tantalum monocarbide in Fm3̄m, No. 225, shear plane (001), shear direction [110], remaining stresses zero by DFT-r2SCAN (remark: past the first instability in r2SCAN) -> ρv² of the slowest elastic wave under 21% shear strain 75.4 GPa, ρv² of the slowest elastic wave under 24.5% shear strain 20.3 GPa
palladium monosilicide in Pnma, No. 62, MnP-type, b < a < c, uniaxial tension along [001], all other stress components relaxed by DFT-r2SCAN -> smallest Christoffel matrix eigenvalue ρv² over all directions at 12.5% tensile strain 10.7 GPa
boron nitride in P6₃mc, No. 186, wurtzite phase, under pure shear stress on the (0001) plane in the [11̄00] direction by DFT-r2SCAN (remark: past the first instability in r2SCAN) -> ρv² of the slowest elastic wave under 28% shear strain -15.8 GPa
zirconium mononitride in Fm3̄m, No. 225, shear plane (110), shear direction [001], remaining stresses zero by DFT-r2SCAN (remark: past the first instability in r2SCAN) -> ρv² of the slowest elastic wave under 35% shear strain -2.5 GPa, ρv² of the slowest elastic wave under 38.5% shear strain -18.3 GPa